InGaZnO4 (amorphous, quench rate = 3 K/ps), O atom (bonded to 1 In, 1 Ga and 1 Zn; 3.92 Å from the defect) at an O vacancy (charge 0; the missing O was bonded to 2 Ga and 1 Zn; nearest metals Ga at 1.4 Å, Zn at 1.4 Å, Ga at 2.1 Å, Zn at 3.5 Å and Zn at 3.6 Å) | LAK on r2SCAN geometries (remark: such values missed their lab check; a learned potential made the glass) | ¹⁷O C_Q 5.02 MHz